Computed values

According to DFT (LDA), a freestanding sheet of orthorhombic Ge₂SeTe (Pmc2₁) (1L) has an ionization potential of 4.62 eV.